Q: What does r²SCAN+D4 give for P_Te (site 4 of 4) in Ga8S3SeTe4 [Pm] (1 in every 8 substituted)?
A: The computed widest gap near the Fermi level is 0.822 eV and the computed gap between filled and empty levels is 0.000 eV.

Task: estimate the LC-ωPBE result for H_i^{0} in AgF6KRu [P312] (cell size N_atoms = 27) (remark: doubtful).
Answer: computed widest gap near the Fermi level 5.732 eV